Task: estimate the r²SCAN result for P impurity at the Σ7 (321)[1̄11] symmetric tilt grain boundary of face-centered cubic Rh (site of lowest segregation energy, one solute atom per 0.81 nm²).
Answer: smallest P-Rh spacing around the P solute 2.24 Å, Bader charge of the P solute 0.15 e and Voronoi polyhedral volume of the P solute atom 10.7 Å³

Q: What does r²SCAN give for P substituting for Rh at the Σ5 (310)[001] symmetric tilt grain boundary in RhAl with the CsCl structure (site of lowest segregation energy, one solute atom per 0.84 nm²)?
A: The smallest P-Rh spacing around the P solute is 2.23 Å, the smallest P-Al spacing around the P solute is 2.34 Å and the Voronoi polyhedral volume of the P solute atom is 13.0 Å³.